Calculated properties

* rubidium hexafluorophosphate [R-3]: r2SCAN meta-GGA crystal density 3.37 g/cm^3, decomposition energy ΔEd (compound minus competing phases) -217 meV atom⁻¹, atomization energy per atom 4.21 eV/atom
* Zr3NiO [Cmcm]: r2SCAN meta-GGA crystal density 7.21 g/cm^3, decomposition energy ΔEd (compound minus competing phases) -25 meV atom⁻¹, atomization energy per atom 6.31 eV/atom, density of states at the Fermi level 0.63 per eV per atom
* scheelite-type sodium pertechnetate: r2SCAN meta-GGA crystal density 3.74 g/cm^3, atomization energy per atom 4.89 eV/atom
* Rb2AgFeBr6 [I4/m]: r2SCAN+rVV10 maximum atomic magnetic moment μ_max 3.87 μ_B, magnetization 0.00 T, FM stabilisation energy against the most favourable competing order -71 meV per magnetic atom